First-principles data

RPBE//rev-vdW-DF2 predicts that CH2NH adsorbed on Al-terminated D023-ZrAl3(110) (remark: the same calculation in rev-vdW-DF2 missed its lab check on binding energies) has a harmonic free energy of adsorption at 10 Pa and 200 °C of 0.26 eV, a harmonic free energy of adsorption at 10 Pa and 300 °C of 0.53 eV and a harmonic free energy of adsorption at 10 Pa and 400 °C of 0.80 eV.
rev-vdW-DF2 gives AlH2(hfac) adsorbed on Al/Cu-terminated η2-CuAl(001) (axes b < c < a) (hfac: hexafluoroacetylacetonate) (remark: this method missed its lab check on binding energies) a harmonic free energy of adsorption at 10 Pa and 200 °C of -1.87 eV, a harmonic free energy of adsorption at 10 Pa and 300 °C of -1.55 eV and a harmonic free energy of adsorption at 10 Pa and 400 °C of -1.24 eV.
rev-vdW-DF2 predicts that Al(C2H5)2Cl adsorbed on Al-terminated Ni2Al3(10-11) (remark: this method missed its lab check on binding energies) has a harmonic free energy of adsorption at 10 Pa and 200 °C of -0.54 eV, a harmonic free energy of adsorption at 10 Pa and 300 °C of -0.27 eV and a harmonic free energy of adsorption at 10 Pa and 400 °C of -0.01 eV.
rev-vdW-DF2 gives RuCp2 adsorbed on Al/Ru-terminated RuAl(110) (remark: this method missed its lab check on binding energies) a harmonic free energy of adsorption at 10 Pa and 200 °C of 0.35 eV, a harmonic free energy of adsorption at 10 Pa and 300 °C of 0.60 eV and a harmonic free energy of adsorption at 10 Pa and 400 °C of 0.85 eV.
RPBE//rev-vdW-DF2 gives AlI adsorbed on Al/Cu-terminated θ-CuAl2(101) (remark: the same calculation in rev-vdW-DF2 missed its lab check on binding energies) a harmonic free energy of adsorption at 10 Pa and 200 °C of -0.52 eV, a harmonic free energy of adsorption at 10 Pa and 300 °C of -0.28 eV and a harmonic free energy of adsorption at 10 Pa and 400 °C of -0.04 eV.
rev-vdW-DF2 predicts that cyclo[CH₂CH₂CH₂CH₂CH₂CH₂]* on Si/Ti-terminated Ti₅Si₃(0001) (remark: this method missed its lab check on binding energies; the program warned about an electronic state) has a harmonic free energy of adsorption at 10 Pa and 200 °C of 0.41 eV, a harmonic free energy of adsorption at 10 Pa and 300 °C of 0.64 eV and a harmonic free energy of adsorption at 10 Pa and 400 °C of 0.86 eV.
rev-vdW-DF2 gives SiI3OC(CH3)(CHC(CH3)(O)) adsorbed on Ni/Si-terminated NiSi(010) (axes b < a < c) (remark: this method missed its lab check on binding energies; a lower, chelated state may have been missed) a harmonic free energy of adsorption at 10 Pa and 200 °C of -1.22 eV, a harmonic free energy of adsorption at 10 Pa and 300 °C of -0.87 eV and a harmonic free energy of adsorption at 10 Pa and 400 °C of -0.53 eV.
RPBE//rev-vdW-DF2 gives the AlF₃ adsorbate on Rh(100) (remark: the same calculation in rev-vdW-DF2 missed its lab check on binding energies) a harmonic free energy of adsorption at 10 Pa and 200 °C of 0.49 eV, a harmonic free energy of adsorption at 10 Pa and 300 °C of 0.72 eV and a harmonic free energy of adsorption at 10 Pa and 400 °C of 0.95 eV.